First-principles data

NaCoNi2O6 (C2/m); DFT-PBEsol; lowest optical phonon at the zone centre (negative if imaginary): 107.0 cm⁻¹
In2CrTeO8 (Cmmm); DFT-PBEsol; lowest optical phonon at the zone centre (negative if imaginary): 89.30 cm⁻¹